Calculated properties

## c-trizirconium tetranitride in I-43d, cubic, temperature: 300, doping: 20
r2SCAN's bands with HSE06's correction to the gap (with spin-orbit coupling) results
computed band gap with spin-orbit coupling, negative for an overlap: 1.53 eV

## Ag2Zn2ThSiO4(AsO4)2(010) in C2/c, monoclinic
r²SCAN results
surface energy: 0.60 J/m²

## Ag2ZnO2 in P21/c, monoclinic
phonons at Γ and the response to a field (r2SCAN) results
static permittivity, as AMSET was given it: 9.9
polar phonon's effective energy: 39 meV

## MgGe4S2 in R-3m, rhombohedral
HSE06+D3 results
computed band gap: 1.21 eV

## TlPbCuSiO4 in Pc, monoclinic
r2SCAN+U results
bulk modulus: 24 GPa

## Sr3W2O7 in I4/mmm, tetragonal
r²SCAN results
largest atomic moment: 0.60 μB
magnetisation: 0.00 T
size of the spin polarisation at Fermi level: 0.00 %
lead of parallel spins over the best other order: -51 meV per magnetic atom

## Ti3WC4 in I4/mmm, tetragonal
r²SCAN results
magnetic moment: 0.00 μB per atom

## VW7 in Im-3m, cubic
r²SCAN results
formation energy: -0.05 eV per atom

## SrLaGaSnO6 in P21, monoclinic, wavelength: 248, thickness: 2000, diameter: 50, bias: 3, gap: HSE06, bands: semilocal, shift: 0.2
a photodiode's simulation (drift-diffusion from r2SCAN and HSE06, with an input set by hand) results
remark: with an input set by hand
photodiode bandwidth: 4.48 GHz
quantum efficiency at 248 nm: 100 %
bandwidth-efficiency product: 4.47 GHz
saturation current density: 784.3 A/cm²

## spinel tricobalt tetraselenide in Fd-3m, cubic
r²SCAN results
remark: the magnetic order is undecided
largest atomic moment: 2.05 μB
magnetisation: 0.00 T

## trirutile iron(III) tellurate
r2SCAN+U results
shear modulus: 101 GPa
Young's modulus: 260 GPa

## Ba2NiTeO6(11-1) in C2/m, monoclinic
r2SCAN+U results
ionization energy: 4.75 eV

## CuMn3Te4 in P-43m, cubic, double counting: fixed, bands: r2scan, kelvin: 600, wavelength: 5000
r2SCAN+DMFT at 600 K with no U on the anions and a fixed double counting, paramagnetic, from the conductivity under 0.5 eV results
plasma energy of the conductivity under 0.5 eV by DMFT: 2.01 eV

## Rb3ReO5 in P-1, triclinic
r²SCAN results
density: 4.51 g/cm³
energy above competing phases: 35 meV/atom
cohesive energy: 4.60 eV/atom

## cupric telluride (CuTe) in P4/nmm, tetragonal, spin-orbit: if heavy
Eliashberg theory (on r2SCAN's linear response, with PBEsol's spin-orbit correction) results
remark: relaxed again to a c axis 9% longer than its try's
superconducting temperature by isotropic Eliashberg theory in r2SCAN, with any correction for spin-orbit coupling: 0.2 K
superconducting temperature by anisotropic Eliashberg theory in r2SCAN, with any correction for spin-orbit coupling: 0.3 K
electron-phonon coupling λ in r2SCAN, with any correction for spin-orbit coupling: 0.43
Sommerfeld coefficient γ in r2SCAN, with any correction for spin-orbit coupling: 3.09 mJ/(mol K²)

## Ba7Zn6Hf4O21 in F-43m
r²SCAN results
shear modulus: 42 GPa
Young's modulus: 110 GPa